crystal, space group, theory, remark, result
Rb₂MgI₂Cl₂, I4/mmm, PBEsol, -, hole effective mass mh* harmonically averaged over directions 0.958 m_0; arithmetic mean of the Voigt and Reuss shear moduli 6.42 GPa; E_VRH 16.88 GPa; elastic tensor component C11 27.27 GPa; elastic tensor component C12 3.39 GPa; elastic tensor component C13 10.68 GPa
Mg₂HfTiO₆, R3, PBEsol, doubtful, hole effective mass mh* harmonically averaged over directions 2.674 m_0
Cs₂CaClI₃, Immm, PBEsol, doubtful, hole effective mass mh* harmonically averaged over directions 1.420 m_0
AgBSe₂, I4̄2d, PBEsol, doubtful, hole effective mass mh* harmonically averaged over directions 0.327 m_0
SrMgZn₂H₄F₄, Cmmm, r2SCAN, -, hole effective mass mh* harmonically averaged over directions 1.683 m_0; maximum phonon frequency at Γ (simulation cell) 1812 cm^-1
SnGe₅Se₅Te, P3m1, OFR2, -, hole effective mass mh* harmonically averaged over directions 0.468 m_0
CsClI6, R-3m, PBEsol, -, hole effective mass mh* harmonically averaged over directions 1.306 m_0; arithmetic mean of the Voigt and Reuss shear moduli 4.04 GPa; E_VRH 10.68 GPa; Poisson's ratio (Voigt–Reuss–Hill average) 0.321; longitudinal acoustic velocity (polycrystalline average) 1.873 km/s
InAl₅GaP₄Sb₃, Cm, vdW-DF-C09, -, hole effective mass mh* harmonically averaged over directions 0.325 m_0